Simulation summary

At the DFT (PBEsol) level, the band of the symmetric C-H stretch of CH3 bonded to N (6 modes per cell) at the reacting site after the step O-H* + HfCp(NMe2)3 → O-Hf(NMe2)3* + CpH on OH-terminated α-cristobalite SiO₂(101) with 4.9 single Si-OH groups per nm² (1.6 nm² cell) (remark: the product may have lower forms) shows a mean bond distance of the stretching bonds of 1.111 Å. According to HSE06-D3(BJ), the band of the symmetric N-H stretch of hydrogen-bonded NH2 bonded to Si (one mode per cell) at the reacting site after the step N-H* + SiMe3(NMe2) → N-SiMe3* + HNMe2 on β-phase Si₃N₄ (10-10) surface with areal densities of 4.5 NH₂/nm² and 4.5 NH/nm² (1.3 nm² cell) (remark: the product may have lower forms) has a mean bond distance of the stretching bonds of 1.015 Å. According to DFT (PBEsol), the band of the symmetric C-H stretch of CH2 bonded to C and three Ru (one mode per cell) at the reacting site after the step ZnEt* → Zn* + Et* (earlier: ZnEt2 dissociates at its bond to Et) on clean Ru(0001) (1.0 nm² cell) (remark: the product may have lower forms) has a mean bond distance of the stretching bonds of 1.183 Å. According to r2SCAN+rVV10, the band of the Mo-O stretch of O bonded to Mo (the lower in wavenumber of 2 such; one mode per cell) at the reacting site after the step O-H* + MoOCl4 → O-MoOCl3* + HCl on hydroxylated monoclinic HfO2(-111), with 2.3 terminal OH and 2.3 bridging OH per nm² (1.3 nm² cell) (remark: other bonds also changed, which the equation doesn't show; the product may have lower forms) has a mean bond distance of the stretching bonds of 1.710 Å, an interatomic force constant along the bond axis, from the Cartesian Hessian of 41.4 eV/Å² and a fraction of the band's vibrational character from the assigned motion of 80 %. According to rev-vdW-DF2, the band of the As-H stretch of AsH2 bonded to Si (the lower in wavenumber of 2 such; one mode per cell) at the reacting site after the step AsH3(g) → AsH2* + H* (at the two atoms of one dimer (bare Si and bare Sn)) on clean Si(001)-(2×1) surface (2.4 nm² cell) (remark: the product may have lower forms) has a mean bond distance of the stretching bonds of 1.547 Å. According to DFT (PBEsol), the band of the antisymmetric C-H stretch of CH3 bonded to Si (the lower in wavenumber of 2 such; one mode per cell) at the reacting site after the step O-H* + O-SiMe2(NMe2)* → (O)2SiMe2* + HNMe2 (earlier: SiMe2(NMe2)2 binds at O-H and loses NMe2 as HNMe2) on a-InGaZnO₄ (6.9 OH/nm²) (1.2 nm² cell) (remark: one small patch, and a learned potential made the glass; the product may have lower forms) has a mean bond distance of the stretching bonds of 1.107 Å. At the rev-vdW-DF2 level, the band of the antisymmetric C-H stretch of CH2 bonded to C and Ru (2 modes per cell) at the reacting site after the step Ru(dmbd)(CO)3 → Ru(dmbd)(CO)2* + CO* (dmbd = 2,3-dimethylbutadiene) on clean Mo(110) (1.1 nm² cell) (remark: the product may have lower forms) shows a mean bond distance of the stretching bonds of 1.094 Å. According to r2SCAN+rVV10, the band of the O-H stretch of hydrogen-bonded OH bonded to two Al (2 modes per cell) at the reacting site before the step O-H* + RuCp2 → O-Ru(C5H5)* + CpH on hydroxyl-covered (0001) face of alpha-Al₂O₃ with 15.3 bridged OH groups/nm² (1.4 nm² cell) has a mean bond distance of the stretching bonds of 0.973 Å, an interatomic force constant along the bond axis, from the Cartesian Hessian of 43.7 eV/Å² and a H···O hydrogen-bond length of 2.08 Å.